Simulation summary

At the r2SCAN+rVV10//rev-vdW-DF2 level, CF adsorbed on Ir(100) (remark: the same calculation in rev-vdW-DF2 missed its lab check) shows a ΔE_form with CH4, HF and H2 gases as the energy reference of 0.91 eV.